Simulation summary

Q: What does PBE0-D3(BJ) give for gaseous Ti(NMe2)(OiPr)3?
A: The Ti-N distance (centre to ligand) is 1.888 Å, the Ti-O distance (centre to ligand) is 1.796 Å, the intrinsic atomic orbital charge on the central Ti is 1.44 e and the Bader charge on the central Ti is 2.26 e.

Task: estimate the rev-vdW-DF2 on r²SCAN+rVV10 geometries result for one triplet O2 molecule in amorphous phase of Al2SiO5 (remark: not checked against measurements; a learned potential made the glass; the search can miss sites where the gas takes an electron or reacts; in some cells counted from a lower form of the glass).
Answer: solution energy at the lowest site (from the free gas, negative if bound, median over 5 cells) 0.14 eV

Task: estimate the r²SCAN result for boron-site sodium (Na(B)) in Al7BN8 [Cm, No. 8] (ordered alloy).
Answer: Bader charge of the Na atom (defect charge -2) 0.82 e

Q: What does ωB97M-V//ωB97X-D3(BJ) give for the gas-phase dissociation GaFCl⁻ → GaF + Cl⁻ (remark: not checked against measurements)?
A: The dissociation energy at 0 K is 1.25 eV.

Q: What does RPBE//rev-vdW-DF2 give for CH3Br* → CH3* + Br* on the Si-terminated tetragonal WSi2(112) surface (remark: not checked against measurements)?
A: The reaction energy (each species adsorbed separately) is -2.38 eV.

Task: estimate the ωB97M-V//ωB97X-D3(BJ) result for the gas-phase dissociation InMe2(CH2SiMe3)⁺ → InMe2⁺ + CH2SiMe3 (remark: not checked against measurements).
Answer: dissociation energy at 0 K 0.92 eV

Task: estimate the scalar-relativistic CCSD(T) result for the Si–Ta pair (neutral atoms, isolated) (lowest-lying state found, central collision (b = 0), energy in the centre-of-mass frame) (remark: not checked against measurements; lacks spin-orbit coupling, which matters here).
Answer: distance of closest approach (at 10 eV) 1.533 Å and distance of closest approach (at 100 eV) 1.038 Å

Task: estimate the HSE06 result for oxygen vacancy with incorporated hydrogen near the interface of amorphous SiO2 on amorphous InGaZnO4, model 2 (within non-crystalline SiO2, 1.7 Å from interface no. 1) (remark: one site in one model; its depth differs with its charge).
Answer: net spin moment (charge state -1) 0.00 μB, length of the H atom's shortest bond, to Si (charge state -1) 1.462 Å and intrinsic atomic orbital (IAO) charge of the H atom (charge state -1) -0.16 e